At the r2SCAN ΔSCF on r2SCAN+rVV10 geometries level, a surface Hf atom (bonded to 6 O, and to Cl of the adsorbate; 1.1 Å below the adsorbate-free surface's top heavy atom) beside intact adsorbed HfCl4 on bare (001) surface of monoclinic HfO2 (coverage 0.95 per nm²) (remark: its lab check passed, but had no case like this; the surface is metastable, as it has a lower form; partly dissociated, with a bond stretched by over 18%; a bond of the surface opens; less sure for a transition metal in a compound) shows a Hf 4f7/2 chemical shift referenced to the substrate's own Hf 4f7/2 line of 0.16 eV, a Hf 4f7/2 CLS in the initial-state approximation, relative to the substrate peak of 0.06 eV and a relaxation contribution to the Hf 4f7/2 chemical shift with respect to the substrate peak of 0.10 eV.